Simulation summary

According to PBEsol, GeSiO4 (P63mc) (at 20 GPa) has a calculated band gap of 5.14 eV.